First-principles data

Pd8Te (space group I4/mmm) by r²SCAN -> lowest plasma frequency of any direction 4.15 eV, highest plasma frequency of any direction 4.60 eV, plasma frequency along a 4.15 eV, plasma frequency along b 4.15 eV, plasma frequency along c 4.60 eV, root-mean-square Fermi velocity 3.30 10⁵ m/s
Sr2N (space group R-3m) by r²SCAN -> lowest plasma frequency of any direction 0.95 eV, highest plasma frequency of any direction 3.13 eV, plasma frequency along a 3.13 eV, plasma frequency along b 3.13 eV, plasma frequency along c 0.95 eV, root-mean-square Fermi velocity 5.19 10⁵ m/s
InZr3N2 (space group P63/mmc) by r²SCAN -> lowest plasma frequency of any direction 2.48 eV, highest plasma frequency of any direction 2.76 eV, plasma frequency along a 2.76 eV, plasma frequency along b 2.76 eV, plasma frequency along c 2.48 eV, root-mean-square Fermi velocity 2.96 10⁵ m/s
HoAu3Al7 (space group R-3c) by r2SCAN+rVV10 -> lowest plasma frequency of any direction 2.14 eV, highest plasma frequency of any direction 4.11 eV, plasma frequency along a 4.11 eV, plasma frequency along b 4.11 eV, plasma frequency along c 2.14 eV, root-mean-square Fermi velocity 7.02 10⁵ m/s
GeSb3Se6 (space group R3) by r²SCAN -> lowest plasma frequency of any direction 1.12 eV, highest plasma frequency of any direction 1.79 eV, plasma frequency along a 1.79 eV, plasma frequency along b 1.79 eV, plasma frequency along c 1.12 eV, root-mean-square Fermi velocity 3.05 10⁵ m/s
Y4Bi3Te (space group I4/mmm) by r2SCAN+rVV10 -> lowest plasma frequency of any direction 3.30 eV, highest plasma frequency of any direction 3.38 eV, plasma frequency along a 3.38 eV, plasma frequency along b 3.38 eV, plasma frequency along c 3.30 eV, root-mean-square Fermi velocity 7.20 10⁵ m/s
CaSc3AsSe3 (space group Pm-3m) by r²SCAN -> lowest plasma frequency of any direction 4.17 eV, highest plasma frequency of any direction 4.17 eV, plasma frequency along a 4.17 eV, plasma frequency along b 4.17 eV, plasma frequency along c 4.17 eV, root-mean-square Fermi velocity 5.85 10⁵ m/s
TiTaN2 (space group R-3m) by r²SCAN -> lowest plasma frequency of any direction 8.55 eV, highest plasma frequency of any direction 9.15 eV, plasma frequency along a 9.15 eV, plasma frequency along b 9.15 eV, plasma frequency along c 8.55 eV, root-mean-square Fermi velocity 8.67 10⁵ m/s
Ti2GeN (space group P63/mmc) by r²SCAN -> lowest plasma frequency of any direction 3.42 eV, highest plasma frequency of any direction 5.87 eV, plasma frequency along a 5.87 eV, plasma frequency along b 5.87 eV, plasma frequency along c 3.42 eV, root-mean-square Fermi velocity 5.16 10⁵ m/s
PaPt2Al (space group P63/mmc) by r²SCAN -> lowest plasma frequency of any direction 3.28 eV, highest plasma frequency of any direction 4.03 eV, plasma frequency along a 3.28 eV, plasma frequency along b 3.28 eV, plasma frequency along c 4.03 eV, root-mean-square Fermi velocity 3.68 10⁵ m/s
La4TaN5 (space group I4) by r²SCAN -> lowest plasma frequency of any direction 2.98 eV, highest plasma frequency of any direction 3.92 eV, plasma frequency along a 2.98 eV, plasma frequency along b 2.98 eV, plasma frequency along c 3.92 eV, root-mean-square Fermi velocity 4.78 10⁵ m/s
Ca3Pt4Zn7 (space group C2/m) by r²SCAN -> lowest plasma frequency of any direction 3.15 eV, highest plasma frequency of any direction 4.97 eV, plasma frequency along a 3.45 eV, plasma frequency along b 4.97 eV, plasma frequency along c 3.17 eV, root-mean-square Fermi velocity 5.30 10⁵ m/s